Computed values

With CCSD(T)//ωB97X-D3(BJ), we obtain for gaseous SiOF2 (name: difluorooxosilicon) a vertical ionization energy of 12.27 eV and an adiabatic ionization energy of 11.66 eV.
Calculations on gaseous AlH3(OMe2) (name: (dimethyl ether)trihydridoaluminium) with PBE0-D3(BJ)//ωB97X-D3(BJ) (remark: not checked against measurements) yield a vertical ionization energy of 9.68 eV and an adiabatic ionization energy of 8.54 eV.
Calculations on gaseous [InBr3]2 (name: indium tribromide dimer) with r²SCAN-D4//ωB97X-D3(BJ) (remark: not checked against measurements) yield a vertical ionization energy of 9.66 eV, an adiabatic ionization energy (the cation is rearranged) of 9.53 eV, a vertical electron affinity of 1.66 eV, an adiabatic electron affinity of 2.84 eV and an anion vertical detachment energy of 4.08 eV.
Calculations on gaseous SiFClBr2 (name: dibromochlorofluorosilane) with CCSD(T)//ωB97X-D3(BJ) yield a vertical ionization energy of 11.24 eV and an adiabatic ionization energy of 10.77 eV.